Simulation summary

AM05 predicts that tetragonal LiAu (lithium auride) [P4/nmm] (2/2 SL) has an electronic density of states near the Fermi level (within about 0.4 eV) of 0.209 states/eV per atom.
OFR2 predicts that In6N3PAs2 [P31m] (at 4 GPa) has an electronic density of states near the Fermi level (within about 0.4 eV) of 0.138 states/eV per atom.
DFT-HSE06 gives La3HfSc2Ga6 [Cmmm] an electronic density of states near the Fermi level (within about 0.4 eV) of 0.465 states/eV per atom and a highest zone-center phonon frequency of the computed cell of 225.6 cm-1.
DFT-PBEsol gives orthorhombic Cu3Ni2Zr [Cmmm] an electronic density of states near the Fermi level (within about 0.4 eV) of 0.616 states/eV per atom.
MS2 gives trigonal Sn4Ge7Si [P3m1] (under biaxial strain of -3% in the (0001) plane) an electronic density of states near the Fermi level (within about 0.4 eV) of 0.184 states/eV per atom.
DFT-HSE06 predicts that monoclinic Bi3Sn2Au [Cc] has an electronic density of states near the Fermi level (within about 0.4 eV) of 0.170 states/eV per atom.
DFT-HSE06 gives Ta8ZrNb [P-1] an electronic density of states near the Fermi level (within about 0.4 eV) of 1.144 states/eV per atom and a highest zone-center phonon frequency of the computed cell of 173.3 cm-1.
PBEsol+D3(BJ) gives cubic ordered Mg1.75Zn0.25Sn [P-43m] an electronic density of states near the Fermi level (within about 0.4 eV) of 0.156 states/eV per atom, a G_VRH of 21.81 GPa, a Young's modulus (Voigt–Reuss–Hill average) of 57.04 GPa, a C11 of 76.94 GPa, a C12 of 35.73 GPa and a C44 of 22.65 GPa.
DFT-HSE06 gives monoclinic Mo6WCo [C2/m] (remark: not the ground state) an electronic density of states near the Fermi level (within about 0.4 eV) of 0.461 states/eV per atom, a spin polarization around the Fermi energy of 0.17 %, a highest zone-center phonon frequency of the computed cell of 270.8 cm-1 and a largest atomic spin magnetic moment of 2.105 Bohr magnetons.
DFT-PBEsol predicts that tetragonal CoSn2 (cobalt distannide) [I4/mcm] has an electronic density of states near the Fermi level (within about 0.4 eV) of 0.556 states/eV per atom and a highest zone-center phonon frequency of the computed cell of 230.3 cm-1.
r²SCAN+SOC predicts that ScTiZr6Cu4 [I4mm] (+1.2% biaxial strain in the (001) plane) has an electronic density of states near the Fermi level (within about 0.4 eV) of 0.720 states/eV per atom.
SCAN predicts that tetragonal Zr2CO [P4mm] (lattice fixed to that of Zr2CN) has an electronic density of states near the Fermi level (within about 0.4 eV) of 0.303 states/eV per atom.
DFT (LDA) gives monoclinic Au2Fe3MnC2 [Pm] an electronic density of states near the Fermi level (within about 0.4 eV) of 0.724 states/eV per atom, a spin polarization around the Fermi energy of -52.95 % and a largest atomic spin magnetic moment of 2.369 Bohr magnetons.
DFT-r2SCAN gives In4Ga3N3As4 [R3m] an electronic density of states near the Fermi level (within about 0.4 eV) of 0.081 states/eV per atom.
AM05 predicts that Mn6FeCoNi4 [I4/mmm] has an electronic density of states near the Fermi level (within about 0.4 eV) of 0.984 states/eV per atom, a spin polarization around the Fermi energy of 11.63 % and a largest atomic spin magnetic moment of 3.336 Bohr magnetons.
r²SCAN+rVV10 gives monoclinic Pt6Fe3Sc2Zr [C2/m] an electronic density of states near the Fermi level (within about 0.4 eV) of 0.420 states/eV per atom, a spin polarization around the Fermi energy of -68.66 % and a largest atomic spin magnetic moment of 2.890 Bohr magnetons.
TM predicts that SnSTe [F-43m] has an electronic density of states near the Fermi level (within about 0.4 eV) of 0.302 states/eV per atom.
r²SCAN+rVV10 gives trigonal ordered TiS0.25Se1.75 [P3m1] an electronic density of states near the Fermi level (within about 0.4 eV) of 0.302 states/eV per atom.
DFT (LDA) gives orthorhombic ordered W0.75Mo0.25Ta2 [Immm] (at a pressure of 16 GPa) an electronic density of states near the Fermi level (within about 0.4 eV) of 0.883 states/eV per atom.
DFT-PBEsol gives Ce4Mn4Si3Ge [I4mm] an electronic density of states near the Fermi level (within about 0.4 eV) of 2.010 states/eV per atom, a G_VRH of 20.84 GPa, a Young's modulus (Voigt–Reuss–Hill average) of 58.16 GPa, a highest zone-center phonon frequency of the computed cell of 371.5 cm-1, an excess enthalpy over a mechanical mixture of P4/nmm CeMnSi and P4/nmm CeMnGe of 1.052 meV/atom and a ν_VRH of 0.395.
MS-B86bl predicts that tetragonal Pd2B [I4/mcm] has an electronic density of states near the Fermi level (within about 0.4 eV) of 0.376 states/eV per atom.
DFT-PBEsol gives monoclinic Au2Fe2La3 [C2/m] an electronic density of states near the Fermi level (within about 0.4 eV) of 0.974 states/eV per atom and a highest zone-center phonon frequency of the computed cell of 303.1 cm-1.
TM gives monoclinic BiCoMgK3O6 [C2] an electronic density of states near the Fermi level (within about 0.4 eV) of 0.322 states/eV per atom, a spin polarization around the Fermi energy of -96.22 % and a largest atomic spin magnetic moment of 2.624 Bohr magnetons.
SCAN+rVV10 predicts that rhombohedral Al3CuNbTi [R3m] has an electronic density of states near the Fermi level (within about 0.4 eV) of 0.600 states/eV per atom.